First-principles data

We ran DFT-PBE on NiAg (R-3m) (biaxial ε_∥ = +1%, (11-20) plane) and found that its volume per atom is 14.5 Å^3/atom.
We ran PW91 on GeHfO3 (Amm2) and found that its directional harmonic mean hole mass ⟨1/m_h*⟩⁻¹ is 0.853 mₑ.
When ordered InP0.5As0.5 (P-4m2) is calculated with DFT-PBEsol, the elastic constant C44 is 37.57 GPa, the ν (Hill average) is 0.291, the calculated Vickers hardness (empirical relation) is 4.272 GPa, the longitudinal wave velocity of the polycrystalline aggregate is 4.298 km s⁻¹, the transverse elastic wave velocity in the polycrystal is 2.332 km s⁻¹ and the θ_D from elastic constants is 258.9 K.
When a two-dimensional (2D) nanosheet of TaMoSe3Te (under an in-plane biaxial strain of -2%) is calculated with DFT-r2SCAN, the avg. NN distance r_NN is 2.582 Å, the z_max − z_min of the atomic positions is 3.585 Å, the minimum distance from Se to its nearest neighbors is 2.547 Å and the longest Se–X distance (X = first-shell neighbor) is 2.578 Å.